Computed values

Calculations on the (112̄0) surface plane of C4 Si1 Ti1 W2 (P3m1, No. 156) (slab thickness = 8.0 Å) with PBEsol yield an electron affinity of 4.5 eV.
Calculations on palladium bismuth arsenide (Pd₇BiAs₂) (Fmmm, No. 69) with LDA yield a density of states within about 0.4 eV of the Fermi level of 0.477 states/eV per atom.
Calculations on Al1 Au1 Ga1 Mn1 Rh2 Ti2 (I2₁2₁2₁, No. 24) with r2SCAN+rVV10 yield a formation energy of -0.7 eV/atom.
With PET-OMat-S (machine-learned potential), we obtain for the Co-Cu compound Co₂Cu₅ (C2/m, No. 12) (remark: without LO-TO splitting) a highest zone-center phonon frequency of 260 cm-1.